Simulation summary

Crystal; Case; Method; Remark; Photon energy at which the O K-edge absorption cross section first reaches 0.25 Mb [eV]; Spectral centroid Ec of the oxygen K-edge absorption in the range 528 to 548 eV [eV]; Energy of the 1st of 3 peaks in the oxygen K-edge X-ray absorption spectrum [eV]; O K-edge XAS peak position (peak 2 of 3) [eV]; O K-edge photoabsorption peak location (no. 3 of 3) [eV]
reduced-density amorphous InGaZnO4 (ρ = 5.53 g cm⁻³); O atom (neighbours Ga at 1.85 Å (which has 4 O), Ga at 1.90 Å (4 O), In at 2.16 Å (6 O)), defect-free, quenched sample 2, 1 eV broadening, energy scale calibrated to ZnO's measured peak; r²SCAN with a full core hole; "such values missed their lab check; a learned potential made the glass"; 532.62; 538.51; 534.8; 536.6; 544.9